RuPt3 (space group P4/nmm, tetragonal), at 5 GPa
functional: revTPSS
calculated bandgap energy: 0.00 eV